Simulation summary

rhombohedral W4Mo3 (R3m), (11-20) surface, film 8.9 angstroms in thickness | DFT-HSE06 | calculated Eg: 0.00 eV